{"compound": "HfPdNi", "space_group": "I4mm", "method": "DFT-PBEsol", "ΔEf [eV per atom]": -0.59}
{"compound": "La3Au3SbP2H3", "space_group": "R3", "method": "DFT (r2SCAN)", "direction-averaged hole mass mh (harmonic mean) [m₀]": 0.248}
{"compound": "TiVSi", "space_group": "P4/nmm", "method": "optB88-vdW", "volume [Å³ per atom]": 14.6}
{"compound": "CrTiSi2C4", "space_group": "P3m1", "method": "r2SCAN+SOC", "magnetic moment per atom [μ_B/atom]": 0.25}
{"compound": "MgTaZn2", "space_group": "Fm-3m", "method": "DFT-PBEsol", "remark": "without LO-TO splitting", "highest Γ-point phonon frequency [cm⁻¹]": 268}
{"compound": "CaO3", "space_group": "Aea2", "system": "(001) in-plane biaxial strain of +1.5%, no out-of-plane cell relaxation", "method": "DFT (LDA)", "energy difference ΔE with respect to the unstrained lattice [meV per atom]": 3.352, "direction-averaged in-plane stress σip (positive for tension) [GPa]": 3.035}
{"compound": "COS", "space_group": "R3m", "method": "r2SCAN+rVV10", "volume [Å³ per atom]": 19.8}
{"compound": "Zr3TaC2N2", "space_group": "R-3m", "method": "DFT-PBEsol", "elastic stiffness c33 [GPa]": 483.3, "elastic stiffness c44 [GPa]": 213.7, "Poisson's ratio from the Hill-averaged bulk and shear moduli": 0.226, "vL (polycrystal) [km/s]": 7.683, "polycrystalline transverse sound velocity [km/s]": 4.572, "elastic-constant Debye temperature TD [K]": 662.3}
{"compound": "BaMgAu", "space_group": "P4/nmm", "method": "hybrid DFT (HSE06)", "lowest zone-centre optic mode frequency (negative when imaginary) [cm⁻¹]": 41.80}
{"compound": "Pb2CdSSe2", "space_group": "Imm2", "method": "DFT-PBEsol", "lowest zone-centre optic mode frequency (negative when imaginary) [cm⁻¹]": 15.78}
{"compound": "SnSi2", "space_group": "I-4m2", "system": "at 2 GPa", "method": "DFT-PBEsol", "volume [Å³ per atom]": 23.8}
{"compound": "Hf2Pb2CGe3", "space_group": "Pmm2", "method": "DFT (r2SCAN)", "theoretical density [g/cm^3]": 8.008, "average nearest-neighbor distance [Å]": 2.523, "lattice parameter a [Å]": 3.359, "unit-cell parameter b [Å]": 4.617, "c [Å]": 13.39, "⟨dNN⟩ (Hf site, 4-fold coordination) [Å]": 2.539}